DFT results

orthorhombic ZnGeAsP (space group I212121)
functional: DFT (r2SCAN)
electronic contribution to the dielectric constant from r2SCAN: 11.80

rhombohedral InSbTe2 (space group R-3m)
functional: hybrid DFT (HSE06)
theoretical bandgap: 0.00 eV

Ti(CO3)2 (space group P21/c), (102) surface
functional: DFT (r2SCAN)
remark: perhaps lowered by a distortion
surface energy: 0.68 J/m2

tetragonal CdCu2SiS4 (space group I-42m)
functional: DFT (r2SCAN)
maximum electromechanical coupling coefficient k_t²: 0.9 %
largest d33 over all crystal orientations: 3.8 pC/N
largest e33 over all crystal orientations: 0.32 C/m²
highest e31,f of a substrate-clamped film: 0.32 C/m²
g33,max: 43.8 mV m/N
largest ratio of the squared effective piezoelectric coefficient e31,f to the absolute permittivity: 1.2 GPa

tetragonal Fe8Si (space group I4/mmm)
functional: r²SCAN+DMFT at 600 K with a fixed double counting, paramagnetic, with an assumed rate for phonons
paramagnetic-state electrical resistivity at 600 K from dynamical mean-field theory: 70 micro-ohm cm

orthorhombic Tb3As2S (space group Immm)
functional: r²SCAN+rVV10
bulk modulus B0: 91 GPa

Sr3In2P4 (space group Pnnm), temperature: 600, carriers: holes, doping: 19
functional: DFT (r2SCAN)
AMSET p-type PF_best/PF_worst at 600 K and the optimal doping for the best axis: 4.6
figure of merit zT at 600 K and optimal hole doping, using an assumed value of κl: 0.27
deformation potential constant for holes: 2.4 eV
high-frequency dielectric constant used as input to AMSET: 8.5

orthorhombic Ag3SbSe4 (space group Pmn21)
functional: G₀W₀@r²SCAN, with spin-orbit coupling where it matters, at 300 K
DOS mass of electrons mde from G0W0 quasiparticle bands: 0.15 m_0

tetragonal Pd4La2Si3P (space group P4mm)
functional: DFT (r2SCAN)
V/N: 18.1 A^3/atom

Mg2In2Se5 (space group P-3m1)
functional: r²SCAN+rVV10
largest principal value of the r2SCAN BTE lattice thermal conductivity tensor at room temperature: 4.84 W/(m·K)

Ca3In4Sn (space group Cmcm)
functional: r²SCAN+rVV10
V/N: 27.8 A^3/atom

rhombohedral InZnAsS (space group R3m)
functional: r²SCAN+rVV10
net spin moment: 0.00 μB/atom